Calculated properties

Within PBEsol ΔSCF on r²SCAN+rVV10 geometries, a Si atom (in C6H16NSi; bonded to 2 H and N, and to 2 O of the surface) of reacted SiH3(NiPr2) (split into C6H16NSi (on Ga and O) and H (on Ga)) on bare β-Ga2O3(010) (coverage 0.73 per nm²) (remark: not checked against measurements; the surface is metastable, as it has a lower form; other products may be lower) is found to have a Si 2p3/2 XPS chemical shift vs. the Si atom bonded to 3 H and N in the free SiH₃(NiPr₂) molecule of 1.38 eV.